Q: What does HSE06 with spin–orbit coupling give for Al in a void of the film (site 1, with 2 Ti and 6 Si as neighbours) at a contact of amorphous Ti0.50Si0.50 on Si, wide sample 3?
A: The ΔE_seg (bulk reference) is -0.665 eV and the electron SBH shift is 0.00229 eV.

Task: estimate the a tunnelling model on HSE06 (our DFT code, unrelaxed) result for Ga for Si in plane 3 (site 1, with 4 Si as neighbours) at a contact of amorphous Co0.50Si0.50 on Si, sample 3.
Answer: log₁₀ of contact resistivity ρc in Ω-cm² -9.27

Task: estimate the PET-MAD (a learned potential) result for a Σ = 5 (210) CSL boundary of Cu in its second atomic arrangement.
Answer: grain boundary energy 1.06 J/m² and excess volume Vex 0.285 angstrom

Q: What does PET-MAD (a learned potential) give for a Ru (10-13) grain boundary with C at interstitial site 1 and substitutional S at the tight site?
A: The GB segregation energy E_seg per defect is -0.691 eV, the grain boundary energy is -0.371 J/m² and the excess volume Vex is 0.927 angstrom.

Task: estimate the OrbMol (a learned potential, on PBE0 structures) result for the reaction in which Al(SH) inserts into the bond between H3Si and OSiH3.
Answer: binding energy of the pre-reaction complex 21.11 kJ/mol, insertion TS energy relative to isolated reactants 48.42 kJ/mol and overall reaction energy -137.74 kJ/mol

Task: estimate the a tunnelling model on HSE06 with spin–orbit coupling result for Ga replacing Si in atomic layer 3 of the interface between amorphous Ti0.50(Si,Ge)0.50 and Si0.5Ge0.5 (site 1, coordinated to 2 Ge and 2 Si, wide sample 1).
Answer: log₁₀ of contact resistivity ρc in Ω-cm² -9.19

Q: What does PET-MAD (a learned potential) give for the O-doped Σ3(112) Mo grain boundary (2-fold supercell, one O in interstice 3, one substituting for Mo at the compact site)?
A: The GB segregation energy E_seg per defect is -1.00 eV, the grain boundary energy is -0.729 J/m² and the excess volume Vex is 0.795 angstrom.

Task: estimate the PET-MAD (a learned potential) result for H hopping along Zn(for Si⁰)-Si³⁺-O at a Si(110)/SiO2 interface, model H (entry 52: Si-Si 2.31 Å, Si-O-Si 146°) at +1.0% strain with charge +1.
Answer: E_form vs. the atom in crystalline Si and a host of equal charge -1.74 eV and reaction energy of the hop 1.20 eV

Q: What does PET-MAD (a learned potential) give for a 2-fold supercell of the Σ11(113) iridium boundary with S solute occupying the compressed lattice site?
A: The GB segregation energy E_seg per defect is -0.353 eV, the grain boundary energy is 0.221 J/m² and the excess volume Vex is 0.787 angstrom.

Q: What does PET-MAD (a learned potential) give for a Σ17(410) grain boundary in Mo, second form, with S for its tight atom?
A: The GB segregation energy E_seg per defect is -3.36 eV, the grain boundary energy is 0.757 J/m² and the excess volume Vex is 0.406 angstrom.

Q: What does PET-MAD (a learned potential) give for C hopping along O-Si⁴⁺-O at a Si(001)/SiO2 interface, model A (around 30: Si-O-Si 161° and 154°) at +4.5% strain?
A: The reaction energy of the hop is -0.475 eV and the migration energy is 1.27 eV.

Q: What does the mean of r2SCAN and BEEF-vdW give for O2 on the clean (111) surface of iridium?
A: The O2 dissociation barrier is 0.00 eV and the O2 dissociative adsorption energy E_ads is -3.11 eV.

Q: What does PET-MAD (a learned potential) give for O_ads on Au(111) covered with one monolayer of Cd (strain = +10.5%)?
A: The adsorption energy E_ads of O at 1/4 monolayer is -2.77 eV, the O adsorption energy (θ = 1/4 → 1/2 ML) is -2.58 eV, the ΔE_ads(O, 1/2 → 1 ML) is -0.799 eV and the ω⊥ of adsorbed O at θ = 1/4 ML is 295 cm⁻¹.

Task: estimate the the mean of r2SCAN and BEEF-vdW result for O_ads on Ru(0001) (O2 dose 8 L, dosing temperature 400 K).
Answer: E_ads of the last O atoms -2.26 eV and average adsorption energy per O atom -2.59 eV

Task: estimate the r2SCAN (VASP, free layers: 2, k points: 12, layers: 4) result for O* on the Re monolayer of Re/Pd/Au(111) with +2% applied strain.
Answer: adsorption energy E_ads of O at 1/4 monolayer -4.58 eV, O adsorption energy (θ = 1/4 → 1/2 ML) -3.06 eV, ΔE_ads(O, 1/2 → 1 ML) -3.05 eV and ω⊥ of adsorbed O at θ = 1/4 ML 377 cm⁻¹

Task: estimate the HSE06 (VASP, on a learned potential's structure) result for the Pb diffusion hop via O-Sn-O, with Sn occupying the Si⁴⁺ site, at a +4.2%-strained SiO2/Si(001) interface (model A, around site 1, ∠Si-O-Si = 118° and 132°).
Answer: formation energy referenced to the atom in crystalline Si -0.773 eV and reaction energy of the hop 0.839 eV

Task: estimate the CCSD(T) at the basis limit result for the reaction in which GaH inserts into the bond between H3Si and SnH3.
Answer: insertion TS energy relative to isolated reactants 41.78 kJ/mol, overall reaction energy -98.43 kJ/mol and singlet-triplet energy gap ΔEST of the attacker 210.59 kJ/mol

Q: What does LDA (SIESTA, on a learned potential's structure, single-ζ) give for a Σ9(114) boundary in copper with sulfur segregated to interstitial site 1?
A: The area-specific resistance (ASR) is 0.4902 fΩ m².

Task: estimate the a tunnelling model on HSE06 (VASP, unrelaxed) result for S substituting for Si in atomic plane 2 of the interface between amorphous Ti0.50(Si,Ge)0.50 and Si0.5Ge0.5 (site 1, coordinated by 3 Ge and 1 Si, sample 10).
Answer: log₁₀ of contact resistivity ρc in Ω-cm² -9.37

Q: What does PET-MAD (a learned potential) give for the W Σ5(310) GB with C and H interstitials at sites 1 and 2, respectively?
A: The GB segregation energy E_seg per defect is -1.70 eV and the excess volume Vex is 0.531 angstrom.

Q: What does the mean of r2SCAN and BEEF-vdW give for an oxygen adlayer on a Tc(0001) slab strained by +9%?
A: The adsorption energy E_ads of O at 1/4 monolayer is -4.11 eV, the O adsorption energy (θ = 1/4 → 1/2 ML) is -3.69 eV, the ΔE_ads(O, 1/2 → 1 ML) is -2.97 eV, the ω⊥ of adsorbed O at θ = 1/4 ML is 414 cm⁻¹ and the E(swapped) − E(unswapped) for the top two layers under oxygen is 0.00 eV/atom.

Task: estimate the HSE06 (our DFT code) result for the monolayer Rh/Pt(111) surface with adsorbed oxygen.
Answer: adsorption energy E_ads of O at 1/4 monolayer -2.55 eV, O adsorption energy (θ = 1/4 → 1/2 ML) -2.11 eV, ΔE_ads(O, 1/2 → 1 ML) -1.74 eV and adsorption-induced work-function shift ΔΦ at θ = 1/4 ML 0.24 eV

Task: estimate the OrbMol (a learned potential, on PBE0 structures) result for the reaction in which BF inserts into the bond between H3Si and OH.
Answer: binding energy of the pre-reaction complex 4.08 kJ/mol, insertion TS energy relative to isolated reactants 33.40 kJ/mol and overall reaction energy -233.15 kJ/mol

Task: estimate the PET-MAD (a learned potential) result for the S-decorated (10-12) grain boundary of Ru (interstitial site no. 1).
Answer: GB segregation energy E_seg per defect -0.597 eV, grain boundary energy 0.182 J/m² and excess volume Vex 0.847 angstrom